Calculated properties

r2SCAN+rVV10 predicts that Li2VF6 (R-3) (remark: the magnetic order is undecided) has a maximum local magnetic moment of 0.75 μ_B, a volume magnetization μ0M of 0.12 T and an E(lowest non-FM order) − E(FM) of 0.0 meV per magnetic atom.

r2SCAN+U gives Cs16Li16Co7BO32 (P1) (remark: the magnetic order is undecided) a maximum local magnetic moment of 2.96 μ_B, a volume magnetization μ0M of 0.06 T and an E(lowest non-FM order) − E(FM) of -4 meV per magnetic atom.

MS2 predicts that CrTaO4 (chromium tantalate) (I41md) has a maximum local magnetic moment of 2.34 μ_B, a volume magnetization μ0M of 0.00 T and an E(lowest non-FM order) − E(FM) of -3 meV per magnetic atom.

r2SCAN+U+rVV10 gives Cu13O12(O2) (P-1) a maximum local magnetic moment of 0.65 μ_B, a volume magnetization μ0M of 0.00 T and an E(lowest non-FM order) − E(FM) of -57 meV per magnetic atom.

r2SCAN meta-GGA predicts that TiTcSb (F-43m) has a maximum local magnetic moment of 0.76 μ_B, a volume magnetization μ0M of 0.25 T, a magnitude of the spin polarisation P at the Fermi energy of 30 % and an E(lowest non-FM order) − E(FM) of 27 meV per magnetic atom.

r2SCAN meta-GGA predicts that Li11Ti5O16 (P-1) (remark: the magnetic order is undecided) has a maximum local magnetic moment of 0.38 μ_B, a volume magnetization μ0M of 0.04 T and an E(lowest non-FM order) − E(FM) of 0.0 meV per magnetic atom.

r2SCAN+U predicts that Mn8PdSi15O40 (P-1) (remark: the magnetic order is undecided) has a maximum local magnetic moment of 4.20 μ_B, a volume magnetization μ0M of 0.00 T and an E(lowest non-FM order) − E(FM) of -1.9 meV per magnetic atom.

r2SCAN meta-GGA gives CaYCo2Al4 (P21/m) (remark: the magnetic order is undecided) a maximum local magnetic moment of 0.17 μ_B, a volume magnetization μ0M of 0.01 T, a magnitude of the spin polarisation P at the Fermi energy of 6 % and an E(lowest non-FM order) − E(FM) of 0.2 meV per magnetic atom.

HSE06 hybrid DFT gives Gd2TiO5 (P21/c) (remark: the magnetic order is undecided) a maximum local magnetic moment of 6.87 μ_B, a volume magnetization μ0M of 0.00 T and an E(lowest non-FM order) − E(FM) of -2 meV per magnetic atom.

r2SCAN+rVV10 predicts that Ru3GaAs2 (P212121) has a maximum local magnetic moment of 0.35 μ_B, a volume magnetization μ0M of 0.13 T, a magnitude of the spin polarisation P at the Fermi energy of 99 % and an E(lowest non-FM order) − E(FM) of 4 meV per magnetic atom.

r2SCAN meta-GGA predicts that Y4Pt2N (P4/mmm) has a maximum local magnetic moment of 0.14 μ_B, a volume magnetization μ0M of 0.09 T and a magnitude of the spin polarisation P at the Fermi energy of 32 %.

r2SCAN+rVV10 predicts that Gd2YO3ClF2 (P-3m1) has a maximum local magnetic moment of 6.86 μ_B, a volume magnetization μ0M of 0.00 T and an E(lowest non-FM order) − E(FM) of -3 meV per magnetic atom.

r2SCAN meta-GGA gives Ta3NbMn4Co8Sb8 (R3m) (remark: the magnetic order is undecided) a maximum local magnetic moment of 3.89 μ_B, a volume magnetization μ0M of 0.00 T, a magnitude of the spin polarisation P at the Fermi energy of 0.00 % and an E(lowest non-FM order) − E(FM) of -1 meV per magnetic atom.

r2SCAN+U gives KLiCu2Si4O10F2 (P-1) (remark: the magnetic order is undecided) a maximum local magnetic moment of 0.77 μ_B, a volume magnetization μ0M of 0.00 T and an E(lowest non-FM order) − E(FM) of 0.0 meV per magnetic atom.

r2SCAN meta-GGA gives Fe3Te4 (R-3) (remark: the magnetic order is undecided) a maximum local magnetic moment of 2.67 μ_B, a volume magnetization μ0M of 0.51 T, a magnitude of the spin polarisation P at the Fermi energy of 46 % and an E(lowest non-FM order) − E(FM) of 3 meV per magnetic atom.

PBE0 predicts that Ba8RuTa15O48 (P312) (remark: the magnetic order is undecided) has a maximum local magnetic moment of 1.69 μ_B and a volume magnetization μ0M of 0.03 T.

r2SCAN meta-GGA predicts that LiLa2CoO6 (R-3) has a maximum local magnetic moment of 1.41 μ_B, a volume magnetization μ0M of 0.21 T and an E(lowest non-FM order) − E(FM) of 9 meV per magnetic atom.

r2SCAN meta-GGA gives Ba6Sb2O (I4/mcm) a maximum local magnetic moment of 0.41 μ_B, a volume magnetization μ0M of 0.06 T and a magnitude of the spin polarisation P at the Fermi energy of 77 %.

r2SCAN+rVV10 predicts that TiNb6Se13 (Pm) (remark: the magnetic order is undecided) has a maximum local magnetic moment of 0.71 μ_B, a volume magnetization μ0M of 0.07 T, a magnitude of the spin polarisation P at the Fermi energy of 2 % and an E(lowest non-FM order) − E(FM) of 0.0 meV per magnetic atom.

HSE06 hybrid DFT predicts that NaGdSi2N4 (Pca21) (remark: the magnetic order is undecided) has a maximum local magnetic moment of 6.92 μ_B, a volume magnetization μ0M of 0.86 T and an E(lowest non-FM order) − E(FM) of 0.0 meV per magnetic atom.

r2SCAN meta-GGA predicts that ScHf7TiN11 (Cm) (remark: the magnetic order is undecided) has a maximum local magnetic moment of 0.24 μ_B, a volume magnetization μ0M of 0.00 T, a magnitude of the spin polarisation P at the Fermi energy of 0.00 % and an E(lowest non-FM order) − E(FM) of -3 meV per magnetic atom.

r2SCAN meta-GGA predicts that Fe4Ni5Pt3 (Cmm2) has a maximum local magnetic moment of 3.21 μ_B, a volume magnetization μ0M of 1.31 T, a magnitude of the spin polarisation P at the Fermi energy of 46 % and an E(lowest non-FM order) − E(FM) of 60 meV per magnetic atom.

r2SCAN meta-GGA gives VGeSi (P3212) (remark: the magnetic order is undecided) a maximum local magnetic moment of 0.29 μ_B, a volume magnetization μ0M of 0.08 T, a magnitude of the spin polarisation P at the Fermi energy of 25 % and an E(lowest non-FM order) − E(FM) of 3 meV per magnetic atom.

r2SCAN meta-GGA gives Sc2Fe3Co (P4332) a maximum local magnetic moment of 2.61 μ_B, a volume magnetization μ0M of 0.90 T, a magnitude of the spin polarisation P at the Fermi energy of 25 % and an E(lowest non-FM order) − E(FM) of 207 meV per magnetic atom.